r2SCAN meta-GGA gives the indium aluminum gallium oxide InAlGa2O6 (No. 8) a calculated Eg^dir of 2.787 eV.

optB88-vdW gives TaNbC2 (P-6) (remark: doubtful: it includes the strain energy of another functional's geometry) an E_f of -0.19 eV atom⁻¹.